Task: estimate the r2SCAN+U+rVV10 result for Fe12O13 in P1.
Answer: volume 10 Å³/atom